Calculated properties

rev-vdW-DF2 gives Zr_Mo with an adjacent Te vacancy in freestanding single-layer 2H-MoTe2 (remark: not checked against measurements) a binding energy (neutral pair from neutral constituents, isolated defects minus complex) of 0.27 eV.